Calculated properties

Tb [P6₃/mmc], (213̄0) face by r2SCAN+rVV10 → vacuum work function 3.11 eV; vs experimental value: Tb (hcp, P63/mmc): work function = 3.09 eV (photoelectric)
Mg₂NiNb₂O₈ [C2/c] by r2SCAN meta-GGA (remark: the magnetic order is undecided) → maximum magnetic moment on an individual atom 1.65 μ_B, saturation magnetisation μ_0M_s 0.16 T, magnetic energy difference ΔE = E_other − E_FM (lowest-energy other order) 0.0 meV per magnetic atom
In3S4 [C2/m] by anisotropic Eliashberg theory in r2SCAN → anisotropic Eliashberg T_c (r2SCAN, with any spin-orbit correction) 3.0 K
Fe₁₃Pt₃ [Pm3̄m] by r2SCAN meta-GGA → heat of formation -0.16 eV/atom
Li₂B₂S₅ [C2/c] by r2SCAN+rVV10 → volumetric mass density 2.38 g/cm^3, energy above the convex hull of competing phases -20 meV per atom, cohesive energy per atom 4.32 eV/atom
SrZn₂O₃ [Immm] by r2SCAN meta-GGA → high-frequency relative permittivity 4.14, min. optical phonon freq. (Γ point) 96 1/cm, highest zone-centre vibrational frequency including the LO shift 647 1/cm, average frequency of the IR-active modes 165 1/cm
La₃Y₂Bi₃ [P6₃/mcm] by r2SCAN+rVV10 → shear modulus 29 GPa, Young modulus 74 GPa
In3AsS3 [R3m], temperature: 300 by r2SCAN meta-GGA → lattice thermal conductivity along the c axis at room temperature (BTE, r2SCAN) 8.94 W/(m·K)
Zn₂PbSiP₄ [I4̄] by HSE06 hybrid DFT → calculated band gap E_g 1.00 eV
Ag5Al3 [Amm2] by r2SCAN, for the best-conducting or the mean polarisation → energy ħω_pl of the lowest plasma resonance (highest-conductivity or mean polarisation) 11.57 eV
MgCdSi₂P₄ [I4̄] by strained cells' stresses (r2SCAN) → longitudinal modulus C_L as entered in AMSET 135 GPa
K2SiAs2 [Ibam] by r2SCAN+rVV10 → magnetic moment per atom 0.00 μB per atom
Sr₃CdO₄ [Pm3̄m] by MPB, on r2SCAN with the gap of HSE06 → minimum wavelength for anomalous GVD in a waveguide 953 nm
TaRh₆In₅ [P3̄m1] by r2SCAN meta-GGA → heat of formation -0.51 eV/atom
Sc₃AlO [Pm3̄m] by r2SCAN, with independent particles → extinction coefficient κ of the film at a wavelength of 365 nm 2.21, n_film(365 nm) 1.78
La₂MgFeO₆ [C2/m] by r2SCAN meta-GGA → average volume per atom 11.9 Å^3/atom